Computed values

BEEF-vdW gives the (010) surface of ScBiSe3 (P21/m) (7.9 Å film) an electron affinity of 4.37 eV.
r2SCAN+SOC gives Ag substituting for Ti in Ti4O5 (I4/m) (1 in 16) (remark: doubtful: it includes the strain energy of another functional's geometry) a substitutional energy of 4.56 eV.
PET-OMAD-S (machine-learned potential) gives the neutral Cu vacancy (V_Cu) in Ba2CuGeSi2 (Fmmm) (24-atom cell, from the pure elements) an E_f of 0.92 eV.
DFT (r2SCAN) predicts that Sc substituting for Co in C15 TiCo2 (Fd-3m) (1 in 16) has a length of lattice vector a of 6.661 Å, an average of the 6 shortest interatomic distances from the doping site of 2.418 Å and a relative change in volume per atom of 3.801 %.
EAM (force field) predicts that a (100)-oriented surface of WMo10 (C2/m) (9.5 Å film) has a surface energy γ of 2.34 J/m^2.
DFT (r2SCAN) gives Ti2TaSi5Ge (P1) a mean atomic volume of 14.4 A^3/atom.
DFT-PBEsol gives a (110)-oriented surface of WRu2Zn (P4/mmm) (4.3 Å film) a density of states within about 0.2 eV of the Fermi energy of 1.084 states/eV per atom.
DFT-PBEsol predicts that an In-on-Si substitution (In_Si) (next to 3 C and 1 Ge) in SnSi3C2Ge2 (P3m1) (1 in 12) has a density of states within about 0.4 eV of the Fermi energy of 0.088 states/eV per atom.
DFT (r2SCAN) predicts that the neutral Na vacancy (V_Na) (site 1 of 2) in Na2MnSnSe4 (I-4) (32-atom cell) has a cell spin magnetic moment of 1 μB and a largest local spin magnetic moment μ_spin of 4.444 μB.
hybrid DFT (HSE06) predicts that the neutral Cd vacancy (V_Cd) (site 4 of 5) in PbCd5S3Te3 (Cm) (36-atom cell, from the pure elements) (remark: doubtful: it includes the strain energy of another functional's geometry) has an E_f of 2.90 eV.
DFT (LDA) gives a (100) film of Ba2MgAsSb (about 10 Å thick (on the ordered crystal's own axes), with Sr for the outermost Ba) a theoretical bandgap energy of 0.69 eV.
In experiments on undoped Sc2S3 (Fddd), the band gap is 2.8 eV. MS2 gives the neutral Sc vacancy (V_Sc) (site 2 of 2) in scandium(III) sulfide (Sc2S3) (C2/c) (30-atom cell) (remark: doubtful: the moment doesn't fit the electron count, so bands are partly filled on this k-mesh) a theoretical widest band gap in the vicinity of the Fermi level of 1.252 eV and a theoretical energy of the lowest unoccupied state relative to the highest occupied state of 0.000 eV.
GW (G0W0@HSE06) predicts that aluminum vanadate (AlVO4) (Cmcm) has a theoretical bandgap energy of 5.78 eV.
SG4 gives a (110)-oriented surface of CaLa3Pt2 (Pmc2_1) (13.0 Å film) an E_vac − EF of 2.54 eV.
DFT (r2SCAN) gives a (10-10)-oriented surface of MgNi2In (P6_3/mmc) (7.4 Å film) a theoretical bandgap energy of 0.00 eV.
TM predicts that a N-on-C substitution (N_C) (site 3 of 7) in Hf4Nb2TiC7 (Imm2) (1 in 14) has a density of states within about 0.4 eV of the Fermi energy of 0.250 states/eV per atom.